crystal  space group  case  method  remark  result
(0001) face of wurtzite-structure ZnO after hydroxylation, carrying 5.6 OH bridges per nm²  -  Cl atom (in Cl3Zr; bonded to Zr, and to Zn of the surface; one of 2 alike) of the adsorbed product of the step O-H* + ZrCl4 → O-ZrCl3* + HCl, adsorbate coverage of 0.92 per nm²  r2SCAN ΔSCF on r2SCAN+rVV10 geometries  its lab check passed, but had no case like this; the slab has an unscreened polarization field; the slab's own field lowers the top's lines by roughly 0.2 eV against the substrate's; the product may have lower forms  EB(Cl 2p3/2) (adsorbate-free surface E_vac = 0, calibrated to one experimental line) 201.87 eV
amorphous InGaZnO4 (cooled at 3 K/ps)  -  O atom (bonded to 2 In and 1 Zn; 2.85 Å from the defect) at interstitial H (charge -1; as a hydroxyl; nearest metals In at 2.5 Å, In at 2.5 Å, In at 2.7 Å, Zn at 2.8 Å and Zn at 2.8 Å)  r²SCAN  not checked against measurements; a learned potential made the glass; it may ionize in a larger cell; metals trap two of the electrons, and in HSE06 such forms are almost never as stable as charge +1; includes a lasting rearrangement of the glass; without the cell's charged background, about 0.2 eV higher per unit of positive charge; with the core hole its sign may differ  ΔEB(O 1s, initial state) with respect to the pristine-film O average -0.58 eV; initial-state O 1s core-level binding energy shift relative to the same atom in the defect-free structure -0.34 eV
amorphous ternary oxide containing indium and gallium in a mole ratio of 3 to 1  -  In atom (bonded to 5 O at 2.08 to 2.17 Å), quenched, defect-free, sample ID 4  r2SCAN with semicore states  such values missed their lab check, which had only other elements; a learned potential made the glass  ¹¹⁵In NQCC (C_Q) 205 MHz
initially bare (-111) surface of monoclinic ZrO2 with sulfur replacing 5.3 oxygen atoms per square nanometer  -  surface area of 1.33 nm² per cell  r2SCAN+rVV10  -  number of broken back bonds per cell 0.0
Gd-doped m-Hf0.5Zr0.5O2 (P21/c), 12.5 cat% Gd, with 3.12% compensating O vacancies  -  polar-phase (001) in-plane lattice, ε∥ = +2%, this phase in its lowest-energy epitaxial orientation, single quasirandom Hf14Zr14Gd4O62 supercell  r2SCAN+rVV10  -  density 7.864 g/cm³; effective frequency of the polar phonons 333 cm⁻¹
sinoite (Si2N2O)  -  Fe-for-Si substitution, charge +1, spin 3/2, about C1 symmetry, nucleus: Si with 1 O at 1.61 Å and 3 N at 1.71 to 1.76 Å, 2.99 Å from the atom with the most spin  r2SCAN on HSE06 geometries  the ground state is unsure; the isotropic part lacks core polarization  isotropic hyperfine interaction with the ²⁹Si nucleus -4.23 MHz; anisotropic HF interaction constant b for ²⁹Si (defined by A∥ = a + 2b) -0.83 MHz
palladium silver phosphide Pd5AgP  P4/mmm  cell and coordinates from the r²SCAN meta-GGA  r2SCAN+SOC + Boltzmann transport with a constant mean free path  the same calculation in r2SCAN missed its lab check  Hall carrier density at 295 K from the absolute value of the average Hall coefficient 3.48 ×10²² cm⁻³; Hall mobility per nanometre of carrier mean free path (T = 295 K) 1.36 cm² V⁻¹ s⁻¹
clean RuAl(110) surface  -  C atom (bonded to 2 H, C and S) of intact adsorbed BuSH, adsorbate coverage of 1.00 per nm²  r2SCAN on r2SCAN+rVV10 geometries  at best metastable, as a reacted form is lower  Bader charge on C in the ground state -0.09 e; final-state partial charge on C from Bader analysis, including the charge of the core hole -1.08 e; adsorbate Bader electron gain in the core-hole state (overstates charge transfer) 0.71
hexagonal GaN  -  complex formed by a Ga-site vacancy and a B-for-Ga substitution, charge -1, spin 1, about C1 symmetry, nucleus: N with 1 B at 1.60 Å and 2 Ga at 1.99 to 2.00 Å, with the most spin  r2SCAN on HSE06 geometries  -  CQ(¹⁴N) 3.38 MHz; spin-up minus spin-down electron count in the atom's Voronoi cell 0.809 electrons
clean AlN(10-10) surface  -  C atom (bonded to 2 C and O) of intact adsorbed acetylacetone (enol), adsorbate coverage of 1.08 per nm²  r2SCAN+rVV10  at best metastable, as a reacted form is lower  d_min(C–C) 1.35 angstrom; longest C-C bond distance 1.49 angstrom; r(C-O) 1.35 angstrom; vertical distance above the highest heavy atom of the adsorbate-free surface 2.5 angstrom
pseudomorphic tungsten on iridium (111)  -  -  RPBE  the same calculation in r2SCAN+rVV10 missed its lab check on wetting  energy change per atom on transferring metal from its unstrained bulk to monolayer 1 (negative when it wets) 0.21 eV; ΔEf (ML 2) per atom vs. unstrained bulk metal 0.35 eV; ΔEf (ML 3) per atom vs. unstrained bulk metal 0.44 eV; formation energy of the first monolayer per unit area, from the bulk metal and the bare substrate 0.52 J/m2; first-layer binding energy per atom with respect to isolated gas-phase atoms (positive if bound) 7.44 eV; ΔE_bury per atom (first ML beneath one substrate layer) -0.99 eV
gaseous ZrF4(C2H4)  -  name: (ethylene)tetrafluorozirconium  r2SCAN-D4//ωB97X-D3(BJ)  not checked against measurements  IE_v 11.27 eV; adiabatic ionization energy (cation is a weakly bound complex of fragments) 9.97 eV; electron affinity (adiabatic) 1.27 eV; anion VDE 2.66 eV
gas-phase ion-pair formation e⁻ + AlMe(SH) → Al(SH)⁺ + CH3⁻ + e⁻  -  -  B2GP-PLYP-D3(BJ)//ωB97X-D3(BJ)  not checked against measurements  thermodynamic threshold (T = 0 K) 10.19 eV
C  Fd-3m  Mg on C's site next to interstitial C, charge -2, atom: C with 3 C at 1.33 to 1.39 Å, bonded to the defect's own C  r2SCAN ΔSCF  such values missed their lab check  C 1s core-level shift relative to the perfect crystal -6.37 eV; initial-state C 1s binding-energy shift with respect to the pristine crystal -6.08 eV; ΔEB(C 1s) due to final-state effects (vs. the pristine host) -0.29 eV
diffusion of the pair of substitutional S and a vacancy on Al sites along the Σ5 (210)[001] symmetric tilt grain boundary in L12 Al3Sc  -  -  GGA-PBEsol  not checked against measurements  defect segregation energy, E_seg, from the Al3Sc bulk to the boundary (negative for attraction) -2.21 eV
Cl-atom loss on electron ionization of gaseous NiCl2(PH3) (products: NiCl(PH3)⁺ + Cl + 2 e⁻)  -  -  ωB97M-V//ωB97X-D3(BJ)  not checked against measurements  thermodynamic threshold (T = 0 K) 11.20 eV
CH2CO(ads) → CH2(ads) + CO(ads) on Ni(111)  -  -  r2SCAN+rVV10//rev-vdW-DF2  the same calculation in rev-vdW-DF2 missed its lab check  activation energy from the adsorbed reactant 0.43 eV; ETS − E(gas-phase reactant) -1.22 eV
wurtzite-structure GaN with 41.7% of its cation sites occupied by In  -  σ = 0, Ga28In20N48 SQS (one configuration), lowest path found for P reversal of 48 f.u., no constraint on the path  GGA-PBEsol  not checked against measurements  ferroelectric switching barrier 101.8 meV per formula unit
polar o-Hf0.5Zr0.5O2 with 6.25% of the cations replaced by Ce  -  film orientation (001), biaxial strain -2%, alloy model: one Hf15Zr15Ce2O64 SQS, domain state: single, tensor axes: 1 = long axis, 3 = P direction from the fluorite reference  r2SCAN+rVV10  not checked against measurements  d33,f (clamped film, out-of-plane) -2.44 pm/V
hydroxylated bixbyite Y2O3(111), with 3.1 bridging OH per nm², after adsorbing 2.1 HF per nm²  -  reaction HF(g) → HF(surface, split or whole), 1.94 nm² cell  r2SCAN+rVV10  not checked against measurements  mean ΔE_rxn from zero up to this coverage -2.46 eV; ΔEr averaged over the coverage interval starting at 1.0 nm⁻² and ending at this coverage -2.51 eV
Cu  Fm-3m  uniaxial strain εzz, z ⊥ (110), εxx = εyy = εxy = 0  r²SCAN  past the first instability in r2SCAN  tension-positive in-plane direct stress along [001] at the highest stress reached 22.4 GPa; normal stress σ acting in the plane at 90° to [001], at the highest point of the stress-strain curve (σ > 0 in tension) 14.2 GPa; shortest Cu–Cu bond length at peak stress among bonds present in the unstrained crystal 2.53 angstrom; maximum Cu-Cu distance at maximum stress among pairs that are neighbors at zero strain 3.51 angstrom
α-cristobalite SiO2(101) slab with single (Q3) silanols at a coverage of 4.9 nm⁻²  -  N atom (in a molecule with no bond to the surface; bonded to 2 C; accepting an H bond from O) of intact adsorbed pyridine, adsorbate coverage of 0.61 per nm²  HSE06 ΔSCF on r2SCAN+rVV10 geometries  not checked against measurements  core-level N 1s binding-energy shift (relative to N bonded to 2 C in gaseous pyridine) 0.47 eV
amorphous indium gallium zinc oxide with an atomic ratio of In:Ga:Zn = 1:2:1  -  O atom (bonded to 1 In, 1 Ga and 2 Zn; 3.17 Å from the defect) at an O vacancy holding two H (charge 0; as two H on metals; the missing O was bonded to 1 In, 2 Ga and 1 Zn; nearest metals Zn at 1.9 Å, Ga at 2.0 Å, In at 2.2 Å, Ga at 3.0 Å and Ga at 3.2 Å)  HSE06 on r2SCAN geometries  such values missed their lab check; a learned potential made the glass; includes a lasting rearrangement of the glass  electric quadrupole coupling constant C_Q of the O-17 nucleus 3.06 MHz
layer of W adatoms on the Si-terminated (112) surface of tetragonal WSi2  -  in-plane cell area 1.24 nm²  r2SCAN+rVV10//rev-vdW-DF2  not checked against measurements; lies above a mixture of thinner and denser layers in rev-vdW-DF2  average formation energy per adsorbate with respect to solid W, 4.8 adsorbates/nm² 1.26 eV